Relaxed structures from a DFT study of N on O's site next to Sn on In's site in In2O3 (Ia-3)

They can include metastable forms, forms that only their symmetry keeps from distorting, and reference structures, such as a clean host or a free molecule. Many lattices were held, and may come from another functional. Learned potentials proposed many of the starting structures, and made any amorphous part.

A supercell with the defect (31 In, 1 N, 47 O and 1 Sn atoms), relaxed in r2SCAN:
80
Lattice="0 10.157 0 0 0 -10.157 -10.157 0 0" pbc="T T T"
In -2.54 2.188 -10.155
In -10.155 5.088 -10.152
In -7.618 2.899 -10.138
O -6.488 1.346 -9.191
O -3.649 3.737 -9.186
O -8.729 6.433 -9.168
O -1.398 8.844 -9.24
O -0.89 1.35 -8.868
O -9.203 3.667 -8.804
O -4.111 6.509 -8.82
O -6.093 8.727 -8.831
O -3.714 0.968 -8.737
O -6.422 4.114 -8.723
O -1.346 6.068 -8.724
O -8.881 9.272 -8.712
In -5.076 2.54 -7.959
In -10.146 7.617 -7.957
In -7.274 0.008 -7.617
In -7.967 5.084 -7.607
In -2.885 5.085 -7.614
In -2.194 10.142 -7.621
In -10.145 2.534 -7.275
In -5.094 7.619 -7.285
O -8.81 0.98 -6.49
O -1.339 4.108 -6.509
O -6.42 6.045 -6.502
O -3.747 9.188 -6.515
O -6.044 1.428 -6.416
O -4.112 3.655 -6.42
O -9.196 6.499 -6.415
O -0.981 8.731 -6.445
O -1.426 1.347 -6.083
O -6.502 8.816 -6.058
O -8.733 3.739 -6.036
O -3.657 6.42 -6.048
In -0.002 0.001 -5.087
In -7.623 2.195 -5.062
In -2.543 2.881 -5.085
In -5.079 5.08 -5.076
In -0.002 5.083 -5.069
In -7.621 7.27 -5.079
In -2.544 7.962 -5.083
In -5.09 10.151 -5.074
O -8.742 8.816 -4.181
O -3.657 1.338 -4.116
O -6.501 3.737 -4.106
O -1.42 6.433 -4.102
O -9.198 1.43 -3.712
O -0.975 3.647 -3.736
O -3.739 4.105 -3.655
O -6.045 6.503 -3.741
O -4.117 8.727 -3.742
O -1.363 9.211 -3.687
O -6.44 0.964 -3.645
O -8.818 6.044 -3.649
In -5.084 2.532 -2.882
In -10.155 7.64 -2.856
In -7.273 5.083 -2.538
In -2.199 5.072 -2.542
In -7.986 10.123 -2.537
In -2.89 10.145 -2.545
In -10.154 2.55 -2.184
In -5.077 7.614 -2.194
O -6.362 9.206 -1.451
O -1.325 0.918 -1.381
O -8.811 4.116 -1.415
O -3.748 6.035 -1.43
O -4.089 1.422 -1.347
O -6.048 3.642 -1.334
O -0.993 6.456 -1.338
N -9.225 8.786 -1.328
O -1.421 3.71 -0.96
O -6.503 6.413 -0.966
O -3.633 8.81 -0.961
O -8.8 1.37 -0.87
In -7.656 7.973 -0.059
In -5.084 5.079 0.001
In -2.536 7.26 -0.012
Sn -10.149 10.117 -0.038
In -5.077 10.147 -0.004

A supercell with the defect (31 In, 1 N, 47 O and 1 Sn atoms), relaxed in HSE06:
80
Lattice="0 10.157 0 0 0 -10.157 -10.157 0 0" pbc="T T T"
In -2.54 2.187 -10.155
In 0.001 5.087 -10.15
In -7.618 2.898 -10.133
O -6.481 1.346 -9.185
O -3.649 3.737 -9.18
O -8.731 6.436 -9.164
O -1.393 8.844 -9.24
O -0.889 1.345 -8.867
O -9.197 3.673 -8.8
O -4.106 6.508 -8.822
O -6.097 8.729 -8.835
O -3.711 0.972 -8.741
O -6.421 4.11 -8.722
O -1.345 6.073 -8.725
O -8.882 9.274 -8.709
In -5.074 2.54 -7.957
In -10.145 7.618 -7.956
In -7.275 0.012 -7.617
In -7.964 5.086 -7.606
In -2.882 5.086 -7.613
In -2.194 10.141 -7.623
In -10.142 2.535 -7.274
In -5.094 7.621 -7.29
O -8.809 0.989 -6.484
O -1.338 4.102 -6.506
O -6.419 6.053 -6.501
O -3.747 9.182 -6.518
O -6.049 1.428 -6.415
O -4.106 3.657 -6.419
O -9.19 6.499 -6.415
O -0.987 8.731 -6.447
O -1.424 1.346 -6.087
O -3.659 6.419 -6.055
O -6.501 8.818 -6.066
O -8.733 3.741 -6.039
In -0.001 0.001 -5.088
In -7.622 2.198 -5.06
In -2.543 2.878 -5.085
In -5.081 5.08 -5.076
In -0.002 5.084 -5.067
In -7.622 7.274 -5.08
In -2.544 7.959 -5.085
In -5.09 10.151 -5.076
O -8.744 8.818 -4.181
O -3.659 1.336 -4.111
O -6.501 3.739 -4.098
O -1.419 6.432 -4.095
O -9.193 1.43 -3.707
O -0.981 3.647 -3.735
O -3.741 4.098 -3.657
O -6.053 6.502 -3.743
O -4.112 8.727 -3.747
O -1.363 9.206 -3.693
O -6.44 0.969 -3.645
O -8.82 6.052 -3.649
In -5.085 2.532 -2.879
In -10.155 7.642 -2.852
In -7.278 5.083 -2.537
In -2.202 5.069 -2.543
In -7.989 10.123 -2.537
In -2.887 10.142 -2.547
In -10.155 2.55 -2.181
In -5.078 7.613 -2.2
O -6.361 9.2 -1.455
O -1.325 0.916 -1.376
O -8.813 4.111 -1.411
O -3.751 6.039 -1.431
O -4.085 1.418 -1.348
O -6.055 3.642 -1.332
O -1 6.449 -1.337
N -9.222 8.792 -1.326
O -1.422 3.706 -0.965
O -6.504 6.412 -0.974
O -3.632 8.808 -0.971
O -8.807 1.373 -0.862
In -7.657 7.973 -0.062
In -5.084 5.079 0
In -2.536 7.259 -0.015
Sn -10.148 10.116 -0.036
In -5.077 10.145 -0.008

A supercell with the defect (31 In, 1 N, 47 O and 1 Sn atoms), relaxed in PBEsol:
80
Lattice="0 10.157 0 0 0 -10.157 -10.157 0 0" pbc="T T T"
In -2.54 2.188 -10.156
In -10.155 5.088 -10.151
In -7.617 2.9 -10.135
O -6.484 1.347 -9.188
O -3.65 3.736 -9.183
O -8.73 6.434 -9.166
O -1.399 8.84 -9.237
O -0.893 1.351 -8.866
O -9.2 3.67 -8.802
O -4.108 6.507 -8.819
O -6.094 8.728 -8.831
O -3.714 0.97 -8.739
O -6.421 4.113 -8.722
O -1.345 6.069 -8.726
O -8.877 9.269 -8.711
In -5.075 2.54 -7.959
In -10.146 7.617 -7.957
In -7.271 0.01 -7.616
In -7.967 5.084 -7.606
In -2.885 5.086 -7.612
In -2.194 10.141 -7.622
In -10.144 2.535 -7.273
In -5.094 7.619 -7.286
O -8.809 0.984 -6.488
O -1.339 4.105 -6.506
O -6.42 6.048 -6.5
O -3.747 9.186 -6.514
O -6.046 1.428 -6.416
O -4.109 3.658 -6.42
O -9.194 6.497 -6.415
O -0.984 8.732 -6.445
O -1.425 1.347 -6.085
O -3.66 6.421 -6.051
O -6.501 8.816 -6.061
O -8.734 3.739 -6.037
In -0.002 0.002 -5.089
In -7.623 2.196 -5.062
In -2.543 2.881 -5.085
In -5.08 5.08 -5.075
In -0.002 5.083 -5.067
In -7.622 7.27 -5.08
In -2.544 7.962 -5.084
In -5.091 10.151 -5.075
O -8.745 8.816 -4.181
O -3.66 1.338 -4.114
O -6.5 3.737 -4.102
O -1.419 6.433 -4.099
O -9.196 1.43 -3.713
O -0.978 3.648 -3.735
O -3.739 4.102 -3.658
O -6.049 6.501 -3.74
O -4.115 8.727 -3.743
O -1.363 9.209 -3.689
O -6.44 0.965 -3.646
O -8.818 6.049 -3.649
In -5.084 2.532 -2.882
In -10.156 7.641 -2.859
In -7.273 5.083 -2.537
In -2.199 5.07 -2.543
In -7.989 10.125 -2.538
In -2.892 10.144 -2.547
In -10.154 2.551 -2.182
In -5.078 7.614 -2.193
O -6.364 9.204 -1.451
O -1.327 0.922 -1.384
O -8.811 4.114 -1.411
O -3.749 6.036 -1.429
O -4.089 1.418 -1.348
O -6.051 3.644 -1.334
O -0.994 6.455 -1.339
N -9.221 8.785 -1.331
O -1.42 3.711 -0.962
O -6.501 6.414 -0.968
O -3.634 8.808 -0.965
O -8.796 1.37 -0.873
In -7.656 7.974 -0.059
In -5.083 5.078 0.001
In -2.537 7.256 -0.014
Sn -10.15 10.115 -0.039
In -5.076 10.146 -0.004

A supercell with the defect (31 In, 1 N, 47 O and 1 Sn atoms), relaxed in RPBE:
80
Lattice="0 10.157 0 0 0 -10.157 -10.157 0 0" pbc="T T T"
In -2.538 2.187 -10.153
In -10.153 5.09 -10.151
In -5.083 5.078 -10.155
In -7.616 2.901 -10.136
O -6.495 1.341 -9.193
O -3.637 3.742 -9.186
O -8.717 6.429 -9.169
O -1.411 8.846 -9.242
O -0.888 1.362 -8.874
O -9.204 3.66 -8.808
O -4.112 6.519 -8.825
O -6.092 8.716 -8.838
O -3.72 0.967 -8.729
O -6.414 4.117 -8.71
O -1.338 6.066 -8.715
O -8.885 9.275 -8.701
In -5.074 2.539 -7.96
In -10.143 7.618 -7.959
In -7.27 0.01 -7.618
In -7.968 5.084 -7.605
In -2.885 5.087 -7.612
In -2.193 10.14 -7.623
In -10.146 2.535 -7.274
In -5.095 7.619 -7.285
O -8.814 0.98 -6.499
O -1.333 4.109 -6.518
O -6.414 6.043 -6.509
O -3.754 9.19 -6.526
O -6.042 1.438 -6.409
O -4.113 3.648 -6.414
O -9.198 6.509 -6.409
O -0.98 8.722 -6.439
O -1.436 1.342 -6.082
O -6.513 8.82 -6.058
O -8.724 3.744 -6.032
O -3.65 6.415 -6.046
In -0.003 0.003 -5.089
In -7.623 2.194 -5.061
In -2.543 2.881 -5.085
In -5.08 5.079 -5.075
In -0.003 5.082 -5.067
In -7.621 7.269 -5.077
In -2.544 7.963 -5.084
In -5.092 10.15 -5.074
O -8.734 8.824 -4.183
O -3.649 1.331 -4.119
O -6.51 3.742 -4.106
O -1.43 6.427 -4.104
O -9.202 1.44 -3.72
O -0.974 3.636 -3.742
O -6.044 6.512 -3.744
O -4.12 8.716 -3.748
O -1.357 9.212 -3.679
O -6.436 0.961 -3.635
O -3.745 4.104 -3.646
O -8.825 6.044 -3.638
In -5.085 2.53 -2.883
In -10.156 7.641 -2.86
In -7.271 5.083 -2.537
In -2.197 5.069 -2.543
In -7.992 10.126 -2.534
In -2.893 10.145 -2.546
In -10.155 2.55 -2.181
In -5.077 7.613 -2.191
O -6.359 9.21 -1.463
O -1.321 0.919 -1.397
O -8.816 4.117 -1.423
O -3.753 6.03 -1.439
O -4.092 1.43 -1.341
O -6.046 3.632 -1.328
O -0.989 6.466 -1.337
N -9.227 8.775 -1.326
O -1.429 3.719 -0.957
O -6.512 6.408 -0.962
O -3.623 8.814 -0.96
O -8.784 1.362 -0.872
In -7.657 7.978 -0.061
In -2.536 7.254 -0.013
Sn -10.15 10.113 -0.042
In -5.075 10.145 -0.003
